Computed values

Q: What does PBEsol give for Sc₄YN₅ (space group Immm)?
A: The volume is 12 Å³ per atom.

Q: What does r²SCAN give for InSn (space group P4/mmm)?
A: The lattice constant a is 3.156 Å, the lattice constant c is 5.416 Å, the density is 7.186 g/cm³ and the mean distance to the nearest neighbour is 3.156 Å.

Task: estimate the B3LYP+SOC result for RbAlPH (space group P6₃mc) (+3% isotropic strain within the (0001) plane).
Answer: calculated smallest direct gap 3.483 eV, energy relative to the unstrained cell 12.82 meV/atom and mean in-plane stress, positive in tension 2.907 GPa

Task: estimate the r2SCAN+D3(BJ) result for Na2Hf2O5 (space group C2/m).
Answer: mean electronic relative permittivity 2.904 and long-wavelength refractive index (mean over directions) 1.704